MnCo3Ga4 in P4/mmm, #123 by r2SCAN → L* (CIELAB colour) 74, colour parameter a* 0.00, CIELAB b* 4, chroma (C*ab) 4